Ca2MgTeO6 (C2/m) by HSE06 -> mean distance from the Ca site to its 12 nearest neighbours 2.764 Å